At the r2SCAN+rVV10 level, an isolated CH4 molecule on unsupported graphene with a V6 pore (one hexagon removed) terminated by 6 H atoms, one per edge atom (translocation transition state) shows a 7th highest harmonic wavenumber of the guest species (membrane atoms fixed) of 1423 1/cm, a 8th highest harmonic wavenumber of the guest species (membrane atoms fixed) of 1356 1/cm, a 9th highest harmonic wavenumber of the guest species (membrane atoms fixed) of 1333 1/cm, a 10th highest harmonic wavenumber of the guest species (membrane atoms fixed) of 623 1/cm, a 11th highest harmonic wavenumber of the guest species (membrane atoms fixed) of 602 1/cm and a 12th highest harmonic wavenumber of the guest species (membrane atoms fixed) of 364 1/cm.

According to r2SCAN+rVV10, one H2O molecule on unsupported monolayer h-BN containing a four-vacancy cluster (one N site and its three first neighbors) with substitutional O at its 6 edge sites (translocation transition state) has a 7th highest harmonic wavenumber of the guest species (membrane atoms fixed) of 339 1/cm, a 8th highest harmonic wavenumber of the guest species (membrane atoms fixed) of 282 1/cm and an imaginary vibrational frequency along the pathway with the membrane atoms frozen of 147 1/cm.